Computed values

## interstitial Li in amorphous TiSi, relaxed from the largest voids, site-averaged
r²SCAN results
remark: a learned potential made the glass
Bader partial charge of lithium at the transition state of the lowest-activation-energy hop: 0.80 e
Bader volume of Li at the saddle point of the lowest-barrier hop: 2.9 Å^3
local moment on the Li atom at the top of the lowest migration barrier: 0 μ_B
distance from Li to its nearest atom at the easiest hop's saddle: 2.26 Å

## TiB2 (titanium diboride) (P6/mmm), migration of the Li interstitial
r²SCAN results
Q_Bader(Li), lowest-energy state: 0.75 e
Li magnetic moment in the lowest-energy configuration: 0 μ_B
relaxation volume Ω_rel of the lowest-energy state: 8.7 Å^3
nearest lithium-boron separation in the lowest-energy state: 1.83 Å
nearest lithium-titanium separation in the lowest-energy state: 1.97 Å

## interstitial Li in amorphous ZrB2, relaxed from the largest voids, site-averaged
r²SCAN results
remark: a learned potential made the glass
Bader partial charge of lithium at the transition state of the lowest-activation-energy hop: 0.80 e
Bader volume of Li at the saddle point of the lowest-barrier hop: 2.9 Å^3
local moment on the Li atom at the top of the lowest migration barrier: 0 μ_B
distance from Li to its nearest atom at the easiest hop's saddle: 1.99 Å

## RuTi (Pm-3m), Li on Ru's site
r²SCAN results
Bader charge on Li: 0.81 e
Li magnetic moment: 0 μ_B
defect relaxation volume: 0.4 Å^3
closest Li-Ti contact: 2.65 Å
closest Li-Ru contact: 3.05 Å

## TaB2 (tantalum diboride) (P6/mmm), vacancy-assisted Li migration, Ta-site substitutional–vacancy pair, vacancy also on the Ta site
r²SCAN results
Bader atomic charge of lithium in the transition-state configuration: 0.85 e
μ(Li) at the transition state: 0 μ_B
relaxation volume at the saddle point: -0.5 Å^3
minimum Li-B distance at the transition state: 2.16 Å
minimum Li-Ta distance at the transition state: 2.50 Å